Computed values

Formula & System & Theory & Remark & Result \\
\hline
scission of surface-bound CH$_2$NC into surface-bound CH$_2$ and CN on the Al/Ir termination of IrAl(110) & - & optB88-vdW//rev-vdW-DF2 & not checked against measurements & ΔE$_r$ (each adsorbed species calculated separately) 0.07 eV \\
W on Ga's site with added H near the interface of amorphous SiO2 on amorphous InGaZnO4 & 2.7 Å into the amorphous InGaZnO4 from interface 1 & HSE06 & one site in one model; this method missed its lab check & isotropic W-183 hyperfine coupling constant of the atom with the largest spin density, charge state +1 -124.8 MHz \\